revPBE+D3(BJ) run on L10 AuCu [P4/mmm], -2% biaxial strain in the (001) plane finished: density of states N(E) averaged over approximately E_F ± 0.2 eV = 0.312 states/eV per atom, avg. Fermi velocity v_F = 10.73 10⁵ m/s
SCAN run on ordered Ta0.5Nb0.5N [Imm2, orthorhombic], +3% strain applied along the [001] axis (remark: doubtful) finished: density of states N(E) averaged over approximately E_F ± 0.2 eV = 0.046 states/eV per atom